Computed values

Task: estimate the r2SCAN+rVV10 result for the manganese iron tin selenide MnFeSnSe3 (space group P4/nmm).
Answer: enthalpy of formation -0.42 eV atom⁻¹

Q: What does r2SCAN give for GeIrO3 (space group P-1)?
A: The enthalpy of formation is -1.29 eV atom⁻¹.

Q: What does r2SCAN give for alpha-TiO (space group C2/m)?
A: The enthalpy of formation is -2.75 eV atom⁻¹.
Experiment gives it a formation enthalpy of -542.7 kJ/mol, or -2.812 eV/atom (monoclinic, 298 K).

Task: estimate the r2SCAN+U result for delafossite CuAlO2 (space group R-3m).
Answer: enthalpy of formation -2.38 eV atom⁻¹